First-principles data

rev-vdW-DF2 gives 211 MAX phase Nb2AlC an average DOS within approximately ±0.4 eV of the Fermi level of 0.369 states/eV per atom.

HSEsol gives a neutral Ge vacancy (site 2 of 5) in Ge5Si2C (Cm) (32-atom cell) an average DOS within approximately ±0.4 eV of the Fermi level of 0.128 states/eV per atom.

MVS gives the neutral zirconium vacancy (next to 2 Mg, 4 Sc and 6 Zr) in MgScZr2 (Pmm2, No. 25) (32-atom simulation cell) an average DOS within approximately ±0.4 eV of the Fermi level of 0.993 states/eV per atom.

HSEsol predicts that CaNi2Zn3 (P6/mmm) (remark: doubtful) has an average DOS within approximately ±0.4 eV of the Fermi level of 0.353 states/eV per atom.

HISS gives a neutral zirconium-on-indium antisite defect in Zr2PdNi3In2 (P-4m2, No. 115) (32-atom simulation cell) an average DOS within approximately ±0.4 eV of the Fermi level of 0.452 states/eV per atom.

HSE06 hybrid DFT predicts that an aluminum atom occupying a nickel lattice site in NbNi2Zn3 (P4/mmm, No. 123) (1-in-8 replacement) has an average DOS within approximately ±0.4 eV of the Fermi level of 0.386 states/eV per atom.

HSE06 hybrid DFT gives an aluminum atom occupying a silicon lattice site (next to 4 Hf, 4 Nb and 1 Zr) in ordered Hf0.5Zr0.5NbSi (I4mm, No. 107) (1-in-10 replacement) an average DOS within approximately ±0.4 eV of the Fermi level of 0.433 states/eV per atom.

r2SCAN meta-GGA gives BaAg2Sb2 (Cmme) an average DOS within approximately ±0.4 eV of the Fermi level of 0.310 states/eV per atom.

GGA-PBEsol gives a neutral Si vacancy (site 1 of 2) in RuCoNi2Si8 (I4/mmm) (24-atom cell) (remark: doubtful: it relaxed to a cell whose proportions differ from the given one's by over 8%) an average DOS within approximately ±0.4 eV of the Fermi level of 0.352 states/eV per atom.

HSE06 hybrid DFT gives the neutral palladium vacancy in PtPdNi4 (F-43m, No. 216) (24-atom simulation cell) (remark: doubtful: the run may have ended in a false, metastable or unconverged electronic or spin state) an average DOS within approximately ±0.4 eV of the Fermi level of 0.412 states/eV per atom, a spin polarisation in the vicinity of the Fermi level of -50.01 %, a cell spin magnetic moment of 15.42 μB and a largest local magnetic moment (spin contribution) of 1.027 μB.

BEEF-vdW gives a lithium atom occupying a copper lattice site in La2Pd3CuAl4 (P-4m2, No. 115) (1-in-4 replacement) an average DOS within approximately ±0.4 eV of the Fermi level of 0.717 states/eV per atom.

HSE06 hybrid DFT gives the neutral magnesium vacancy in MgRuCoGe (F-43m, No. 216) (32-atom simulation cell) an average DOS within approximately ±0.4 eV of the Fermi level of 0.337 states/eV per atom.

r2SCAN meta-GGA gives a selenium atom occupying an antimony lattice site (next to 1 In and 5 Sn) in InSn2Sb3 (I4/mmm, No. 139) (1-in-15 replacement) (remark: doubtful) an average DOS within approximately ±0.4 eV of the Fermi level of 0.434 states/eV per atom.

DFT-LDA gives the neutral platinum vacancy in Pt4InP (P4/mmm, No. 123) (24-atom simulation cell) an average DOS within approximately ±0.4 eV of the Fermi level of 0.339 states/eV per atom.

GGA-PBEsol predicts that TaVSi (P4/nmm, No. 129) has an average DOS within approximately ±0.4 eV of the Fermi level of 0.556 states/eV per atom.

vdW-DF2 gives the neutral nickel vacancy in NiAg2Zn5 (I4/mmm, No. 139) (32-atom simulation cell) an average DOS within approximately ±0.4 eV of the Fermi level of 0.270 states/eV per atom.

HSE06 hybrid DFT gives a neutral C vacancy (site 1 of 6) in TiTa4NbC6 (P3m1) (48-atom cell) an average DOS within approximately ±0.4 eV of the Fermi level of 0.258 states/eV per atom.

r2SCAN meta-GGA predicts that C14 TiZn2 (P63/mmc, No. 194) has an average DOS within approximately ±0.4 eV of the Fermi level of 0.432 states/eV per atom, a spin polarisation in the vicinity of the Fermi level of -3.01 % and a largest local magnetic moment (spin contribution) of 1.212 μB.

r2SCAN meta-GGA gives SrAl12 (C2/m, No. 12) an average DOS within approximately ±0.4 eV of the Fermi level of 0.393 states/eV per atom.

HSE06 hybrid DFT predicts that a neutral Zn vacancy in Ti2ZnGa (P4/mmm) (32-atom cell) has an average DOS within approximately ±0.4 eV of the Fermi level of 0.636 states/eV per atom.

rMS-RPBEl predicts that an iodine atom occupying a selenium lattice site (6-fold site) in Bi3Se4 (R-3m, No. 166) (1-in-16 replacement) has an average DOS within approximately ±0.4 eV of the Fermi level of 0.415 states/eV per atom.

MS-B86bl predicts that Al substituting for Ge in Ti3Ge (I4/mmm) (1 in 9) has an average DOS within approximately ±0.4 eV of the Fermi level of 1.031 states/eV per atom.

r²SCAN+SOC predicts that a gold atom occupying a silver lattice site (site 4 of 7) in Pd3Ag13 (Amm2, No. 38) (1-in-26 replacement) has an average DOS within approximately ±0.4 eV of the Fermi level of 0.250 states/eV per atom.

HSE06 hybrid DFT predicts that a magnesium atom occupying a platinum lattice site (next to 3 Pt and 3 Te) in Pt2Te3 (C2/m, No. 12) (1-in-12 replacement) has an average DOS within approximately ±0.4 eV of the Fermi level of 0.285 states/eV per atom.